CsCuHfSe3 (130) in Cmcm, orthorhombic, slab: large by the study of adsorption in HSE06 (starting from r2SCAN+rVV10's structures) => CO adsorption energy (HSE06) -0.61 eV